Calculated properties

Formula  Symmetry  Case  Method  Surface energy σ [J m⁻²]
CuV<sub>23</sub>Sc<sub>4</sub>Ge<sub>24</sub>  C2  (11-1)-oriented surface  DFT (r2SCAN)  1.83